Ruddlesden–Popper Sr3Ti2O7 (I4/mmm), +1.6% biaxial strain in the (001) plane, other dimensions held by r2SCAN meta-GGA → mean nearest-neighbour (NN) spacing 2.125 angstrom, min. Ti–1NN distance 1.944 angstrom, maximum distance from Ti to its first-shell neighbors 1.985 angstrom
CsCl-type caesium auride by HSE06 hybrid DFT → calculated direct band gap 1.875 eV